r²SCAN-D4/SMD//B3LYP-D4 gives the aqueous Si(OH)2F-OSiH3 + OH⁻ reaction (Si–O cleavage, SiO2 cluster model) (extra explicit waters: 6, etchant: 1 M, mechanism: associative) (remark: this method missed its lab check; the change with temperature is unreliable) a log10 of the Eyring rate per bond in s⁻¹ (80 °C, 1 mol/L of etchant) of 5.0.
DFT-LDA predicts that Y,P-codoped polar orthorhombic Hf0.5Zr0.5O2 (Pca2₁) with 3.12% Y and 3.12% P on the cation sites (relaxed lattice parameters and positions (zero stress), one Hf15Zr15YPO64 SQS, no configurational averaging) (remark: not checked against measurements) has a lattice constant a of 5.210 Å, a lattice constant b of 5.003 Å and a lattice constant c of 5.034 Å.